First-principles data

When CuPt-ordered In2AsSb (R3m) is calculated with r²SCAN, the average DOS within approximately ±0.2 eV of the Fermi level is 0.027 states/eV per atom.
When a (0 1 0) slab of Nb-W compound NbW (Cmmm) (slab thickness = 11.4 Å) is calculated with BLYP, the average DOS within approximately ±0.2 eV of the Fermi level is 0.842 states/eV per atom.
When the (100) surface of TaMoGe2Si2 (C2/m) (12.2 Å film) is calculated with PBEsol, the average DOS within approximately ±0.2 eV of the Fermi level is 0.588 states/eV per atom.
When a (1 0 0) slab of Ta-Ga-Al compound TaGa2Al (I-4m2) (slab thickness = 7.6 Å) is calculated with PBE, the average DOS within approximately ±0.2 eV of the Fermi level is 0.489 states/eV per atom.